Compound  Space group  Case  Functional  Remark  m_e* [m₀]  lab value
trigonal gallium aluminum phosphide (Ga₃AlP₄)  P3m1, No. 156  +2% uniaxial strain parallel to [0001]  DFT (PBEsol)  -  0.29  -
SiMoN2F4  Amm2  on the lattice of GeMoN2F4  GLLB-SC  doubtful  3.07  -
tetragonal barium zirconium titanium oxide (Ba₂ZrTiO₆)  P4/mmm, No. 123  +2.4% (001) biaxial strain, out-of-plane dimension fixed  DFT (PBE)  -  0.61  -
monoclinic Ge₃Hf₃N₈  Cc, No. 9  -  r2SCAN meta-GGA  -  0.53  -
orthorhombic MoSeTe  Pmmn, No. 59  -  rev-vdW-DF2  doubtful  0.78  -
Sr2ZrTiO6  Pmm2  at 6 GPa  WC  -  1.14  -
Hg₂Ta₂O₇ pyrochlore  -  -  DFT (PBEsol)  -  0.20  -
trigonal yttrium indium gallium oxide (YInGa₂O₆)  P3̄m1, No. 164  +1.5% (0001) biaxial strain  DFT (PBEsol)  -  0.29  -
trigonal CdZnSSe  P3m1, No. 156  -  r2SCAN+D3(BJ)  -  0.14  -
YGa2N3  P-3m1  -  DFT-LDA  -  0.26  -
Lu2S3  R-3c  -  DFT (PBEsol)  doubtful  0.86  -
trigonal TiSiC₂  P3m1, No. 156  +1.5% (0001) biaxial strain  DFT (PBEsol)  -  0.26  -
trigonal indium gallium selenide (In₃GaSe₄)  P3m1, No. 156  -1% (0001) biaxial strain  PBE+D3(BJ)  -  0.09  -
monoclinic hafnium titanium selenide (HfTiSe₄)  Pc, No. 7  -  LAK  -  0.85  -
trigonal gold bismuth oxide (AuBiO₂)  P3m1, No. 156  -  DFT-LDA  -  0.61  -
kyanite (Al₂SiO₅)  -  P = 3 GPa  PBEsol+D3  -  0.41  -
orthorhombic strontium hafnium lead oxide (Sr₃HfPb₂O₉)  Cmmm, No. 65  -  mBJ  -  0.25  -
rhombohedral yttrium lutetium aluminum nitride (YLu₂AlN₄)  R3m, No. 160  -  DFT (PBE)  doubtful: the gap is so narrow that the bands may be inverted  0.22  -
4H-SiC  -  -1% (0001) biaxial strain  GLLB-SC  -  0.36  unstrained SiC (4H, P63mc): electron mass = 0.36 m_e (300 K)
orthorhombic calcium bismuth tantalum oxide (Ca₂BiTaO₆)  Pmm2, No. 25  -  vdW-DF-C09  -  2.03  -
trigonal Al₂PSb  P3m1, No. 156  -0.5% uniaxial strain parallel to [112̄0]  r2SCAN meta-GGA  -  0.18  -
cubic calcium bismuth chloride (Ca₃BiCl₃)  Pm3̄m, No. 221  -  DFT (PBEsol)  -  0.42  -
Ge2Bi2Te5  Cm  -  r2SCAN meta-GGA  doubtful: the gap is so narrow that the bands may be inverted  0.10  -
monoclinic barium aluminum zirconium oxide (BaAl₂ZrO₆)  P2₁/m, No. 11  P = 3 GPa  DFT (PBEsol)  -  0.64  -